The reaction O-Hf(C5H5)(NMe2)2* + iPrOH → O-Hf(C5H5)(NMe2)(OiPr)* + HNMe2 (co-reactant's ligand exchange; following O-H* + HfCp(NMe2)3 → O-Hf(C5H5)(NMe2)2* + HNMe2; the grafted Hf is bonded to one O of the surface) on hydroxylated α-cristobalite SiO2(101) with 4.9 single silanols per nm² (1.63 nm² supercell) was studied in r2SCAN+rVV10 (remark: not checked against measurements; other bonds change too), where its reaction energy after desorption of the gaseous product, relative to the separated reactants equals -0.78 eV, its reaction energy ΔE, separated reactants → adsorbed products (before desorption) equals -1.23 eV and its desorption energy of the volatile product equals 0.45 eV. Within DD-PBE0, a +2 charged peroxide defect (self-trapped holes) in amorphous InGaZnO4 (average for sites at the top of the valence band) (remark: a learned potential made the glass; not checked against measurements, and a related check on crystals missed) is found to have an Ec − ε(+2/0) of 2.10 eV and an ε(+2/0) − Ev of 1.33 eV.